- Mn replacing Ti at the bilayer graphene/C54 TiSi2(001) coincidence interface, solute coverage 1 atom/0.59 nm², coincidence of 1:4 surface cells, twist angle 0.1°, in-plane strain in graphene of -2.8% and -3.4%, axes ordered a < b < c: RPBE+D4 (remark: not checked against measurements; an idealized interface, with no sites tried inside the graphene) ΔE_seg for the lowest-energy segregation site, bulk TiSi2 substitutional reference (negative = attractive) -0.18 eV
- TiSi2 (Strukturbericht C54), (113) twin boundary, Ta on Ti site, 1 solute atom per 0.72 nm², axes chosen with a < b < c: DFT (PBEsol) (remark: not checked against measurements) ΔE_seg for the lowest-energy segregation site, bulk TiSi2 substitutional reference (negative = attractive) 0.12 eV
- substitutional Ru on a Ti site at the C54 TiSi2(001)/Si-terminated 3C-SiC(111) coincidence interface, on Ti site 1.2 Å from the interface plane, solute coverage 1 atom/0.59 nm², coincidence of 3:7 surface cells, twist angle 10.7°, in-plane strain in SiC of 1.6% and 1%, axes ordered a < b < c: r2SCAN meta-GGA (remark: not checked against measurements; an idealized interface, with no sites tried inside the SiC) solute segregation energy, referenced to a substitutional site in bulk TiSi2 (negative values favour segregation) -0.90 eV
- Ru substituting for Ti at the coherent interface of C54 TiSi2(001) with O-terminated α-quartz SiO2(0001), one solute atom per 0.59 nm², matched at 1:1 surface cells, rotated by 0.1°, SiO2 strained by -2.9% and -3.4%, with a the shortest axis and c the longest: RPBE (remark: not checked against measurements; an idealized interface, with no sites tried inside the SiO2) ΔE_seg for the lowest-energy segregation site, bulk TiSi2 substitutional reference (negative = attractive) -0.37 eV